## orthorhombic Cs3SrPtBi(021) surface (#31)
r²SCAN results
remark: perhaps lowered by a distortion
surface formation energy: 0.27 J/m^2

## orthorhombic LiCdBi(111) surface (#62)
r2SCAN+D4 results
surface formation energy: 0.45 J/m^2

## rhombohedral V12Cu3Ga4AlN4(02-21) surface (#146)
r²SCAN results
surface formation energy: 2.54 J/m^2

## L11 PtCu(01-15) surface
r²SCAN results
surface formation energy: 1.96 J/m^2

## trigonal LiTi3Te6(0001) surface (#164)
r2SCAN+rVV10 results
surface formation energy: 0.19 J/m^2

## monoclinic Sr2ScO3Cl(100) surface (#12)
r2SCAN+rVV10 results
surface formation energy: 0.43 J/m^2

## trigonal NbV3Cr4Al4(10-13) surface (#164)
r²SCAN results
surface formation energy: 2.28 J/m^2

## CsMgF3 (Pm-3m), (110) surface
r²SCAN results
surface formation energy: 0.45 J/m^2

## Zn6In3GaAl2S15 (P31m), (10-10) surface
r2SCAN+rVV10 results
surface formation energy: 0.68 J/m^2

## Sc3PtC4 (Immm), (114) surface
r²SCAN results
surface formation energy: 1.66 J/m^2

## Zr3NbMo4N8 (Pm), (103) surface
r²SCAN results
surface formation energy: 1.98 J/m^2

## monoclinic cobalt monogermanide (CoGe) (#14), (001) surface
r²SCAN results
surface formation energy: 1.08 J/m^2

## AlAsO4 (P3121), (01-12) surface
r2SCAN+rVV10 results
surface formation energy: 0.98 J/m^2

## monoclinic InGaSnO5(001) surface (#10)
r²SCAN results
surface formation energy: 1.13 J/m^2

## rhombohedral Cs3Au3Bi2(0001) surface (#166)
r²SCAN results
surface formation energy: 0.13 J/m^2

## monoclinic InMo3F12(100) surface (#14)
r²SCAN results
remark: may be polar
surface formation energy: 0.89 J/m^2